According to ωB97M-V//ωB97X-D3(BJ), the gas-phase dissociation Ir(acac)(cod)⁺ → Ir(acac)⁺ + cod (acac: acetylacetonato, cod: 1,5-cyclooctadiene) (remark: not checked against measurements) has a D(0 K) of 5.05 eV.
At the ωB97M-V//ωB97X-D3(BJ) level, the gas-phase dissociation GeH3(OSiMe3)⁺ → GeH2(OSiMe3)⁺ + H (remark: not checked against measurements) shows a D(0 K) of 1.43 eV.
According to ωB97M-V//ωB97X-D3(BJ), the gas-phase reaction CFCl2I⁻ → CFClI⁻ + Cl (remark: not checked against measurements) has a D(0 K) of 2.46 eV.
According to ωB97M-V//ωB97X-D3(BJ), the gas-phase reaction SbOCl⁻ → SbCl⁻ + O (remark: not checked against measurements) has a D(0 K) of 4.75 eV.